DFT results

| Crystal | Symmetry | Method | Lowest ω_opt(Γ) (< 0 if imaginary) [1/cm] | Mean phonon thermal conductivity κ_ph at a temperature of 300 K [W/m-K] | Mean κ_lat of the monoisotopic crystal at T = 300 K [W/m-K] |
|---|---|---|---|---|---|
| SiGe | Pmm2 | DFT-r2SCAN | 101.8 | 63.60 | 74.22 |